Calculated properties

When a N–vacancy defect pair (N_O–V_O) in wurtzite ZnO (charge +2, spin 1/2, about Cs symmetry, nucleus: Zn with 3 O at 1.95 to 1.97 Å and 1 N at 2.06 Å, 2.06 Å from the atom with the most spin, mean of 2 alike) is calculated with PBEsol on HSE06 geometries, the quadrupole coupling eQVzz/h of ⁶⁷Zn is 13.1 MHz and the net spin on the atom (in its Voronoi cell) is 0.051 electrons.
We ran DD-PBE0 on HSE06 geometries on N substituting for O in indium gallium zinc oxide InGaZnO4 in P2/m (Ga and Zn ordered in rows, charge 0, spin 1/2, on the O site with 2 Ga and 2 Zn at a mean 2.03 Å, about Cs symmetry, nucleus: Zn with 1 N at 1.98 Å and 3 O at 1.98 to 2.00 Å, 1.98 Å from the atom with the most spin) and found that its quadrupole coupling eQVzz/h of ⁶⁷Zn is -12.4 MHz and its net spin on the atom (in its Voronoi cell) is 0.004 electrons.